Simulation summary

r2SCAN+rVV10 gives Fe3PtNi3(100) [I4mm] (6.4 Å thick film) a density of states N(E) averaged over approximately E_F ± 0.2 eV of 0.733 states/eV per atom, a near-E_F spin polarization of -52.54 % and a largest on-site spin moment of 3.291 Bohr magnetons.
DFT-PBEsol gives ordered In0.6Ga0.4P0.4Sb0.6(11-20) [R3m] (8.6 Å thick film) a valence band maximum below the vacuum level of 4.80 eV.
DFT-HSE06 predicts that ordered TlBr0.8I0.2(110) [C2/m] (8.9 Å thick film) has an electron affinity of 2.44 eV.
rVV10 predicts that a substitutional chlorine impurity at the selenium site (ClSe) (site 4 of 6) in ordered Hf0.25Zr0.75Se1.5Te0.5 [Cm] (substituted fraction x = 1/24) has a density of states N(E) averaged over approximately E_F ± 0.4 eV of 0.273 states/eV per atom.
DFT-HSE06 gives TiVMo2N4(11-20) [P3m1] (5.6 Å thick film) (remark: doubtful: it includes the strain energy of another functional's geometry) a specific surface energy of 2.48 J m-2.
HSE06+D3(BJ) predicts that NbVS5 [P2_1/m] (remark: doubtful: it includes the strain energy of another functional's geometry) has a formation energy of -1.06 eV/atom.
DFT-r2SCAN gives a neutral Sb vacancy (5-fold site) in Sr2Rh4BiSb3 [C222] (30-atom cell) a density of states N(E) averaged over approximately E_F ± 0.4 eV of 0.568 states/eV per atom.
DFT-PBEsol predicts that GdSi(010) [Pnma] (3.8 Å thick film) has a valence band maximum below the vacuum level of 3.00 eV.
r2SCAN+D3(BJ) gives a substitutional copper impurity at the gold site (CuAu) in Hf3Au2Al [Fd-3m] (substituted fraction x = 1/8) a ΔE_sub of 0.54 eV.
r2SCAN+D3(BJ) gives an ultrathin sheet of AgP2BiSe6 [R-3] (layer number N = 1) an effective mass of electrons of 0.53 m0.
rVV10 gives an ultrathin sheet of GaGeSe [R-3m] (layer number N = 1) a formation energy of -0.32 eV/atom.
rMS-RPBEl gives Ti2FeIr(110) [Fm-3m] (6.4 Å thick film) (remark: doubtful: it includes the strain energy of another functional's geometry) a specific surface energy of 2.32 J m-2.
DFT-PBEsol predicts that a neutral Xe interstitial in Cu2InAlSSe3 [P1] (40-atom cell, from the pure elements) has a ΔE_f of 4.19 eV.
DFT-PBEsol predicts that ordered Na0.5Li0.5Ag2Cl3 [Cmmm] has an average volume per atom of 20.0 Å^3/atom.
LC-ωPBE gives Si substituting for Ge in Sr2GeO4 [P21/c] (1 in 4) a calculated widest DOS gap near the Fermi level E_F of 11.29 eV and a calculated electronic gap between occupied and empty levels of 11.29 eV.
DFT-r2SCAN gives SrFe2ZrO6(010) [Pmn2_1] (11.0 Å thick film) (remark: not the ground state; doubtful: it includes the strain energy of another functional's geometry) a specific surface energy of 0.94 J m-2.
DFT-r2SCAN gives a substitutional silver impurity at the platinum site (AgPt) (next to 3 Ca, 4 Pt, 3 Sn and 1 Y) in CaYPt4Sn2 [P-6m2] (substituted fraction x = 1/16) a density of states N(E) averaged over approximately E_F ± 0.4 eV of 0.444 states/eV per atom.
DFT-r2SCAN gives Tl2MnSnCl6(11-20) [R-3] (7.4 Å thick film) (remark: not the ground state; doubtful: the result may have an error that comes from the set-up or the analysis) a largest on-site spin moment of 4.403 Bohr magnetons.
DFT-HSE06 predicts that In5Sn6(110) [C2/m] (5.4 Å thick film) has a calculated electronic band gap of 0.00 eV.
TM gives ordered Mg0.4Cd0.6Se0.6Te0.4(11-20) [R3m] (4.4 Å thick film) an electron affinity of 3.38 eV.
BLYP predicts that BaIn2Ir4Sn4 [I-42m] (remark: doubtful: it includes the strain energy of another functional's geometry) has a formation energy of -0.31 eV/atom.
PBEsol+D3 predicts that neutral copper in an interstitial position (Cu(i)) in Zn3In2Se6 [P3m1] (calculated in a cell of 33 atoms) (remark: doubtful) has a M_tot per cell of 0.000 Bohr magnetons and a largest on-site spin moment of 0.000 Bohr magnetons.
SevenNet-l3i5 (machine-learned potential) predicts that Y4CSn2 [I4/mmm] has an average volume per atom of 26.4 Å^3/atom.
DFT-PBEsol gives Sb substituting for Se (site 2 of 2) in a sheet of Mo2SSe2Te (1 in 12) (remark: doubtful) a WF of 4.65 eV.